Computed values

Compound, Symmetry, Functional, Magnetisation [T], Spin polarisation at Fermi level [%]
Na3InPu3Se8, "R-3m, No. 166", r²SCAN+rVV10, 0.40, 100